Computed values

[HSE06+D3] 4H-SnS₂ (P6₃mc): volume = 23 Å³ per atom
[SG4] orthorhombic MgGeSbAs (I2₁2₁2₁), superlattice with 3/3 periodicity: volume = 27 Å³ per atom
[HSE06] monoclinic In₂Ga₂P₂AsSb (C2), superlattice with 3/3 periodicity: volume = 26 Å³ per atom
[PBEsol] trigonal Ti₃Mn₃O (P31m), superlattice with 1/1 periodicity: volume = 13 Å³ per atom
[PBEsol] Pd6AlIn (R-3m), 2 + 2 superlattice: volume = 15 Å³ per atom
[PBEsol] MoPt2Co (Cmcm): volume = 14 Å³ per atom
[PBEsol] Ti6TeS (C2/m), 2 + 2 superlattice: volume = 16 Å³ per atom
[PBEsol] CoNiPt2 (Pmmm), 3 + 3 superlattice: volume = 13 Å³ per atom
[PBEsol] tetragonal ordered Al₀.₅Ga₀.₅Te (P4/nmm), superlattice with 2/2 periodicity: volume = 24 Å³ per atom
[r2SCAN] rhombohedral CsRbBr₂Cl₄ (R3̄m), superlattice with 1/1 periodicity: volume = 32 Å³ per atom
[PBEsol] triclinic La₂AgAuO₄ (P1̄), superlattice with 1/1 periodicity: volume = 18 Å³ per atom
[r2SCAN] monoclinic ordered Si₀.₅Ge₀.₅O₂ (P2₁), superlattice with 4/4 periodicity: volume = 15 Å³ per atom